| Compound | System | Theory | Remark | Dissociation energy into adsorbed 3-atom and 3-atom clusters [eV] |
|---|---|---|---|---|
| a 6-atom Sn cluster on Si(100)-(2×1), with one H on each dimer atom | lowest form found, unreacted with the surface | DFT-PBEsol | the same calculation in r2SCAN+rVV10 missed its lab check; rests on an intact structure that is metastable against reacting with the surface | 3.53 |